Calculated properties

## diffusion of the interstitial C along the Σ9 (221)[1-10] symmetric tilt grain boundary in CsCl-type RuAl
PBEsol results
remark: not checked against measurements
energy of the defect at the boundary minus that of the same defect in bulk RuAl: -0.97 eV